First-principles data

* Si, nearest-neighbor Au_Si–Li_i pair, charge -1, spin 1/2, about C1 symmetry, nucleus: Si with 3 Si at 2.34 to 2.37 Å, 1 Au at 2.44 Å and 1 Li at 2.71 Å, with the most spin: HSE06 Voronoi spin population of the atom 0.251 electrons, integrated s spin density inside the atomic PAW sphere 0.021 electrons, PAW-sphere p spin population of the atom 0.095 electrons
* InP, Au_In center, charge +1, spin 3/2, about Td symmetry, nucleus: P with 4 In at 2.56 to 2.57 Å, 6.42 Å from the atom with the most spin, mean of 12 alike: r2SCAN on HSE06 geometries (remark: the ground state is unsure) Voronoi spin population of the atom 0.038 electrons
* Ge, Zn_i center, at the measured lattice, charge +1, spin 1/2, about Td symmetry, nucleus: Ge with 4 Ge at 2.45 to 2.51 Å and 1 Zn at 2.87 Å, 2.87 Å from the atom with the most spin, mean of 6 alike: HSE06 (remark: probably depends on the cell's size) Voronoi spin population of the atom 0.010 electrons, integrated s spin density inside the atomic PAW sphere 0.003 electrons, atomic d spin population ρ_d (PAW sphere) 0.003 electrons
* beta-Si3N4 (P63/m), Hf on Si's site next to Hf on Si's site, charge -1, spin 1/2, about C1 symmetry, nucleus: Si with 4 N at 1.67 to 1.76 Å, 2.99 Å from the atom with the most spin: HSE06 Voronoi spin population of the atom 0.007 electrons, integrated s spin density inside the atomic PAW sphere 0.001 electrons, PAW-sphere p spin population of the atom 0.001 electrons, atomic d spin population ρ_d (PAW sphere) 0.003 electrons
* α-Al2O3, nearest-neighbor Hf_Al–Si_Al pair, charge +1, spin 1/2, about C3 symmetry, nucleus: Si with 3 O at 1.68 Å, part of the defect and with the most spin: HSE06 (remark: this charge is never the stable one) Voronoi spin population of the atom 0.421 electrons, integrated s spin density inside the atomic PAW sphere 0.140 electrons, PAW-sphere p spin population of the atom 0.136 electrons, atomic d spin population ρ_d (PAW sphere) 0.016 electrons
* 4H-SiC (P63mc, No. 186), nearest-neighbor Cl_C–Sc_Si pair, 4H polytype, charge +1, spin 1/2, on the quasi-cubic site of C and the quasi-cubic site of Si, about Cs symmetry, nucleus: Si with 4 C at 1.89 to 1.90 Å and 1 Si at 2.61 Å, 2.61 Å from the atom with the most spin, mean of 2 alike: DD-PBE0 on HSE06 geometries Voronoi spin population of the atom 0.061 electrons
* C-type Y2O3, nearest-neighbor Zr_Y–V_O pair, charge 0, spin 1/2, on the Y site with 6 O at a mean 2.28 Å, about C1 symmetry, nucleus: O with 1 Zr at 2.14 Å and 3 Y at 2.24 to 2.30 Å, 2.14 Å from the atom with the most spin: r2SCAN on HSE06 geometries Voronoi spin population of the atom 0.049 electrons
* m-HfO2, nearest-neighbor Nb_Hf–S_O pair, charge 0, spin 1/2, on the O site with 3 Hf at a mean 2.08 Å, about C1 symmetry, nucleus: Nb with 6 O at 2.09 to 2.23 Å and 1 S at 2.31 Å, part of the defect and with the most spin: HSE06 Voronoi spin population of the atom 0.750 electrons, integrated s spin density inside the atomic PAW sphere 0.006 electrons, PAW-sphere p spin population of the atom 0.007 electrons, atomic d spin population ρ_d (PAW sphere) 0.722 electrons
* anatase (TiO2), nearest-neighbor Mg_Ti–N_O pair, charge 0, spin 1/2, about Cs symmetry, nucleus: N with 1 O at 1.36 Å and 2 Ti at 1.95 to 2.02 Å, part of the defect and with the most spin: r2SCAN on HSE06 geometries Voronoi spin population of the atom 0.664 electrons
* HfZrO4 (Pc), La on Hf's site next to Ta on Hf's site, polar orthorhombic phase, Hf and Zr in alternate (001) planes, charge +1, spin 1/2, about C1 symmetry, nucleus: La with 8 O at 2.29 to 2.96 Å, part of the defect, 2.32 Å from the atom with the most spin: PBEsol on HSE06 geometries (remark: a lower, rearranged state exists) Voronoi spin population of the atom 0.035 electrons
* GaN, nearest-neighbor Cd_Ga–Ga_i pair, charge +1, spin 1/2, about Cs symmetry, nucleus: Cd with 3 N at 2.05 to 2.21 Å and 1 Ga at 2.43 Å, part of the defect, 2.43 Å from the atom with the most spin: DD-PBE0 on HSE06 geometries (remark: this charge is never the stable one) Voronoi spin population of the atom 0.019 electrons
* hafnon (HfSiO4), nearest-neighbor Al_Si–Al_Si pair, charge -1, spin 1/2, about Cs symmetry, nucleus: Si with 4 O at 1.62 to 1.63 Å, 3.95 Å from the atom with the most spin: DD-PBE0 on HSE06 geometries (remark: this charge is never the stable one) Voronoi spin population of the atom 0.000 electrons
* rutile SnO2, Ni_Sn center, charge +1, spin 1/2, about C2v symmetry, nucleus: Sn with 6 O at 2.05 to 2.11 Å, 4.13 Å from the atom with the most spin, mean of 4 alike: PBEsol on HSE06 geometries Voronoi spin population of the atom -0.001 electrons
* GaAs, nearest-neighbor N_As–Si_Ga pair, charge 0, spin 1/2, about Cs symmetry, nucleus: Ga with 1 N at 2.16 Å and 3 As at 2.50 to 2.51 Å, 3.34 Å from the atom with the most spin, mean of 2 alike: DD-PBE0 on HSE06 geometries (remark: this charge is never the stable one; probably depends on the cell's size) Voronoi spin population of the atom 0.065 electrons
* cubic In2O3, nearest-neighbor Hf_In–F_i pair, charge +1, spin 1/2, on the In site with 6 O at a mean 2.19 Å, about C1 symmetry, nucleus: F with 1 Hf at 2.07 Å, 1 In at 2.17 Å and 1 O at 2.23 Å, part of the defect, 2.23 Å from the atom with the most spin: PBEsol on HSE06 geometries (remark: a lower, rearranged state exists) Voronoi spin population of the atom 0.088 electrons
* AlN, Fe_Al center, charge -1, spin 2, about Cs symmetry, nucleus: Fe with 4 N at 2.02 to 2.08 Å, part of the defect and with the most spin: r2SCAN on HSE06 geometries Voronoi spin population of the atom 3.521 electrons
* cubic diamond (C), nearest-neighbor Ge_C–C_i pair, charge -1, spin 1/2, about Cs symmetry, nucleus: C with 4 C at 1.38 to 1.55 Å, 1.38 Å from the atom with the most spin: r2SCAN on HSE06 geometries Voronoi spin population of the atom -0.002 electrons
* hexagonal La2O3 (P-3m1), F on O's site next to a vacancy of La, charge -3, spin 1/2, on the O site with 4 La at a mean 2.39 Å, about Cs symmetry, nucleus: F with 3 La at 2.48 to 2.49 Å, part of the defect, 2.48 Å from the atom with the most spin: HSE06 Voronoi spin population of the atom 0.065 electrons, PAW-sphere p spin population of the atom 0.010 electrons
* low quartz (SiO2), nearest-neighbor Mg_Si–Li_i pair, charge +1, spin 1, about C2 symmetry, nucleus: Si with 4 O at 1.60 to 1.64 Å, 3.3 Å from the atom with the most spin, mean of 2 alike: DD-PBE0 on HSE06 geometries (remark: the ground state is unsure) Voronoi spin population of the atom -0.001 electrons
* zinc-blende SiGe, Ni_Si center, an ordered alloy, charge -2, spin 1, about C3v symmetry, nucleus: Si with 4 Ge at 2.37 to 2.41 Å, 3.84 Å from the atom with the most spin, mean of 3 alike: PBEsol on HSE06 geometries (remark: not a gapped ground state in this method) Voronoi spin population of the atom 0.029 electrons
* m-ZrO2, nearest-neighbor La_Zr–V_O pair, charge -2, spin 1/2, on the O site with 3 Zr at a mean 2.09 Å, about C1 symmetry, nucleus: Zr with 6 O at 2.16 to 2.46 Å, with the most spin: HSE06 Voronoi spin population of the atom 0.451 electrons, integrated s spin density inside the atomic PAW sphere 0.040 electrons, PAW-sphere p spin population of the atom 0.003 electrons, atomic d spin population ρ_d (PAW sphere) 0.265 electrons, f-projected spin magnetization within the atom's PAW sphere 0.001 electrons
* zircon-type ZrSiO4, nearest-neighbor La_Zr–V_O pair, charge -2, spin 1/2, about Cs symmetry, nucleus: Si with 3 O at 1.69 to 1.72 Å, 3.03 Å from the atom with the most spin: DD-PBE0 on HSE06 geometries Voronoi spin population of the atom 0.100 electrons